Calculations on triclinic C16H19BrN2O [#2] with r2SCAN+rVV10 shifted to the HSE06 gap yield a long-wavelength limit of the optical refractive index n_∞ of 1.78, an ε_inf of 3.16, a refractive index n (λ = 589 nm) of 1.82, a birefringence in the long-wavelength limit of 0.256, a double refraction for 589 nm light of 0.301 and an Abbe coefficient of 23.